DFT results

Ge4Se3S [P-1], C interstitial, chemically ordered alloy | DD-RSH-CAM (remark: a lower state may be missing; a charge may not be stable; this method missed its lab check) | (2+/1+) charge transition level above the VBM: 0.28 eV | (2+/1+) charge transition level below the CBM: 1.14 eV | (1+/0) charge transition level above the VBM: 0.29 eV | (1+/0) charge transition level below the CBM: 1.13 eV
Al7BN8 [Cm], W on Al's site, an ordered alloy, on the 4b site with 4 N neighbours at a mean 1.90 Å | DD-RSH-CAM (remark: spin-orbit coupling matters here, and is left out; less sure for a partly filled d or f shell) | (0/1-) charge transition level above the VBM: 4.36 eV | (0/1-) charge transition level below the CBM: 1.55 eV
β-silicon nitride, Gd substituting for Si | DD-RSH-CAM (remark: this method missed its lab check; 4f levels left out) | (0/1-) charge transition level above the VBM: 1.75 eV | (0/1-) charge transition level below the CBM: 5.14 eV
4H-silicon carbide [P63mc], B substituting for C, minimum-energy configuration at every charge state | HSE (remark: not checked against measurements) | (1+/0) charge transition level above the VBM: 0.18 eV | pressure dependence of the (+1/0) level above EV, d(ET − EV)/dP: 1 meV/GPa | d(EC − ET)/dp, +1/0 level: 2 meV/GPa
silicon (Si), Sc interstitial, minimum-energy configuration at every charge state | r²SCAN (remark: the spin is unsure) | (2+/1+) charge transition level above the VBM: 0.27 eV | pressure dependence of the (+2/+1) level above EV, d(ET − EV)/dP: -14 meV/GPa | d(EC − ET)/dp, +2/+1 level: -3 meV/GPa; vs experiment: Si (Fd-3m): defect level below the conduction band = 0.5 eV (for Sc, double donor, interstitial)
2H-molybdenum ditelluride, Y substituting for Mo | HSE (remark: a charge may not be stable; not checked against measurements) | (2-/3-) charge transition level above the VBM: 1.14 eV | (2-/3-) charge transition level below the CBM: 0.07 eV
aluminum nitride (AlN), Ni interstitial | HSE (remark: a lower state may be missing; less sure for a partly filled d or f shell; a charge may not be stable; the host's gap may be too narrow; this method missed its lab check) | (0/2-) charge transition level above the VBM: 5.53 eV | (0/2-) charge transition level below the CBM: 0.07 eV
tetragonal BTO [P4mm], Ni interstitial | HSE (remark: the perfect host is probably unstable at 0 K; a lower state may be missing; less sure for a partly filled d or f shell; the host's gap is unsure; this method missed its lab check) | (3+/2+) charge transition level above the VBM: 0.63 eV | (3+/2+) charge transition level below the CBM: 2.74 eV | (2+/1+) charge transition level above the VBM: 2.73 eV | (2+/1+) charge transition level below the CBM: 0.64 eV
InGaZnO4 [P2/m], Pt on Ga's site, with its cations ordered, net spin 1 μB at charge 0 and 0 μB at charge -1 | HISS (remark: this method missed its lab check) | (0/1-) charge transition level above the VBM: 2.92 eV | (0/1-) charge transition level below the CBM: 1.12 eV
Na on In's site in free-standing monolayer InSe | rev-vdW-DF2 (remark: such values missed their lab check) | (1-/2-) charge transition level above the VBM: 1.78 eV | (1-/2-) charge transition level below the CBM: -0.32 eV | absolute (-1/-2) transition level (vacuum level = 0): -4.38 eV
low quartz (silica), defect pair of B substituting for Si and B substituting for Si, minimum-energy configuration at every charge state | HSE (remark: the pair may not be bound; not checked against measurements) | (1-/2-) charge transition level above the VBM: 3.93 eV | pressure dependence of the (-1/-2) level above EV, d(ET − EV)/dP: -16 meV/GPa | d(EC − ET)/dp, -1/-2 level: 121 meV/GPa
beta-gallium(III) oxide, As substituting for O, on O bonded to 4 Ga at 2.01 Å on average, magnetization 0 μB per cell at charge +5 and 1 μB per cell at charge +4 | HSE (remark: it has rearranged away from the named sites; the same atoms are lower as another defect; one charge is never the lowest (negative U); an unsure charge correction) | (5+/4+) charge transition level above the VBM: 2.43 eV | (5+/4+) charge transition level below the CBM: 1.78 eV
hexagonal La2O3 [P-3m1], F on O's site, in its lowest form at each charge | DD-r²SCAN (remark: its two charges lie on unlike sites or axes; not checked against measurements) | (1+/1-) charge transition level above the VBM: 5.56 eV | pressure dependence of the (+1/-1) level above EV, d(ET − EV)/dP: 13 meV/GPa | d(EC − ET)/dp, +1/-1 level: -10 meV/GPa
Fe interstitial impurity inside a free-standing trigonal-prismatic (2H) WS2 monolayer | r²SCAN+rVV10 (remark: the same atoms are lower as another defect; one charge is never the lowest in HSE06 (negative U); such values missed their lab check) | (1+/0) charge transition level above the VBM: 0.89 eV | (1+/0) charge transition level below the CBM: 1.08 eV | absolute (+1/0) transition level (vacuum level = 0): -5.06 eV | (0/1-) charge transition level above the VBM: 1.34 eV | (0/1-) charge transition level below the CBM: 0.63 eV | absolute (0/-1) transition level (vacuum level = 0): -4.61 eV
gallium nitride (GaN), Ti interstitial, spin magnetic moments of 0 and 1 μB in charge states +4 and +3, respectively | HSE (remark: an unsure charge correction) | (4+/3+) charge transition level above the VBM: 0.70 eV | (4+/3+) charge transition level below the CBM: 2.52 eV
YAl3N4 [Cm], In on Al's site, an ordered alloy, on the 2a site with 4 N neighbours at a mean 1.96 Å | G₀W₀@r²SCAN + r²SCAN relaxation energies (remark: a charge may not be stable; a lower state may be missing; the host's gap may be too narrow; not converged with the cell's size; not checked against measurements) | (0/2-) charge transition level above the VBM: 3.69 eV
HfZrO4 [P-1], C on O's site, an ordered alloy, on the 2i site with 1 Hf + 2 Zr + 1 O neighbours at a mean 2.20 Å | r²SCAN with HSE06 band edges (remark: a charge may not be stable; the host's gap may be too narrow) | (1+/0) charge transition level above the VBM: 2.97 eV | (1+/0) charge transition level below the CBM: 2.41 eV | (0/1-) charge transition level above the VBM: 3.06 eV | (0/1-) charge transition level below the CBM: 2.32 eV
phosphorus atom replacing selenium in a free-standing 1T-ZrSe2 monolayer | dielectric-dependent range-separated hybrid r²SCAN (remark: such values missed their lab check) | (1+/1-) charge transition level above the VBM: 0.49 eV | (1+/1-) charge transition level below the CBM: 1.33 eV | absolute (+1/-1) transition level (vacuum level = 0): -6.00 eV
free-standing MoSi2N4 monolayer with N at the Si site | r²SCAN+rVV10 + SOC (remark: an unsure charge correction; such values missed their lab check) | (1-/2-) charge transition level above the VBM: 1.96 eV | (1-/2-) charge transition level below the CBM: -0.06 eV | absolute (-1/-2) transition level (vacuum level = 0): -3.51 eV
excess Ga atom dissolved in fluorosilicate glass (SiOF) at 7% F, lowest-energy site per supercell, averaged over supercells | r²SCAN (remark: not checked against measurements; the glass is a bond-switching model; inside a band) | (3+/1+) charge transition level above the VBM: -0.05 eV
m-zirconium dioxide, W substituting for Zr, spin magnetic moments of 2 and 3 μB in charge states 0 and -1, respectively | r²SCAN (remark: this method missed its lab check) | (0/1-) charge transition level above the VBM: 4.14 eV | (0/1-) charge transition level below the CBM: 0.01 eV
tetragonal PTO, Mg substituting for Ti | r²SCAN with HSE06 band edges + a polaron self-interaction correction (remark: the host's gap is unsure) | (1-/2-) charge transition level above the VBM: 0.29 eV | (1-/2-) charge transition level below the CBM: 2.77 eV
I on S's site in free-standing monolayer 1T-SnS2 | HSE (remark: depends on the cell's size; such values missed their lab check) | (0/1-) charge transition level above the VBM: 2.54 eV | (0/1-) charge transition level below the CBM: -0.02 eV | absolute (0/-1) transition level (vacuum level = 0): -4.90 eV
extra Mo atom in amorphous SiOₓ with x = 1.5, lowest-energy site per supercell, averaged over supercells | r²SCAN+rVV10 on r²SCAN geometries (remark: not checked against measurements; the glass is a bond-switching model) | (1+/0) charge transition level above the VBM: 0.49 eV
monoclinic hafnia, Rh substituting for Hf, spin magnetic moments of 3 and 2 μB in charge states +2 and +1, respectively | HISS (remark: the same atoms are lower as another defect; the spin is unsure; the host itself traps this carrier about as well; this method missed its lab check) | (2+/1+) charge transition level above the VBM: 0.80 eV | (2+/1+) charge transition level below the CBM: 5.78 eV
zirconium silicate (ZrSiO4) [I41/amd], Al substituting for Zr | HSE (remark: the host's gap may be too narrow; not checked against measurements) | (1+/1-) charge transition level above the VBM: 1.03 eV | (1+/1-) charge transition level below the CBM: 5.42 eV
carbon (C) [Fd-3m], substitutional Ir impurity | DD-RSH-CAM (remark: spin-orbit coupling matters here, and is left out; less sure for a partly filled d or f shell) | (1+/0) charge transition level above the VBM: 3.38 eV | (1+/0) charge transition level below the CBM: 2.17 eV | (0/1-) charge transition level above the VBM: 4.46 eV | (0/1-) charge transition level below the CBM: 1.10 eV
indium phosphide (InP), Na interstitial | DD-RSH-CAM + a hydrogenic model with r²SCAN's band mass (remark: a lower state may be missing; this method missed its lab check) | (1+/0) charge transition level above the VBM: 1.45 eV | (1+/0) charge transition level below the CBM: 0.00 eV
an adatom of H on free-standing monolayer MoS2 (2H) under 2% biaxial compression | r²SCAN+rVV10 + SOC (remark: such values missed their lab check) | (1+/0) charge transition level above the VBM: 0.92 eV | (1+/0) charge transition level below the CBM: 1.00 eV | absolute (+1/0) transition level (vacuum level = 0): -5.11 eV | (0/1-) charge transition level above the VBM: 1.74 eV | (0/1-) charge transition level below the CBM: 0.18 eV | absolute (0/-1) transition level (vacuum level = 0): -4.29 eV
wurtzite cadmium selenide, Ge substituting for Se | G₀W₀@r²SCAN + r²SCAN+rVV10 relaxation energies (remark: spin-orbit coupling matters here, and is left out; a charge may not be stable; an unsure finite-size correction; may be too deep; not converged with the cell's size; not checked against measurements) | (4+/2+) charge transition level above the VBM: 0.28 eV
molybdenum atom replacing zirconium in a free-standing 1T-ZrS2 monolayer | rev-vdW-DF2 (remark: such values missed their lab check) | (2+/1+) charge transition level above the VBM: -0.03 eV | (2+/1+) charge transition level below the CBM: 1.17 eV | absolute (+2/+1) transition level (vacuum level = 0): -6.63 eV | (1+/0) charge transition level above the VBM: 0.31 eV | (1+/0) charge transition level below the CBM: 0.82 eV | absolute (+1/0) transition level (vacuum level = 0): -6.28 eV
bixbyite yttria, As substituting for O | HSE (remark: the host's gap may be too narrow; not checked against measurements) | (3+/1+) charge transition level above the VBM: 2.12 eV | (3+/1+) charge transition level below the CBM: 3.53 eV | (1+/1-) charge transition level above the VBM: 3.46 eV | (1+/1-) charge transition level below the CBM: 2.19 eV